{"formula": "amorphous SiO₂ surface bearing 4.1 OH per square nanometer", "case": "etch step (*O)3SiF + Cl2(g) → (*O)2SiClF + *OCl (Cl2 breaking the Si-O back bond), Si site with initial bond lengths Si-F 1.58 Å and Si-O 1.60, 1.61, 1.63 Å, breaking the 1.63 Å bond, 1.45 nm² cell", "xc": "transition-state theory on RPBE//r2SCAN+rVV10", "remark": "r2SCAN+rVV10 missed its lab check on barriers; a lower path may exist; one patch of a glass that a learned potential made; one site of one small amorphous model; the reference surface relaxed to a lower form; the surface is metastable, as it has a lower form", "log base 10 of the number of barrier crossings per second per open site from the gas at 25 °C and 1 Torr": -51.1, "log base 10 of the number of barrier crossings per second per open site from the gas at 250 °C and 1 Torr": -28.0, "log base 10 of the number of barrier crossings per second per open site from the gas at 600 °C and 1 Torr": -15.7}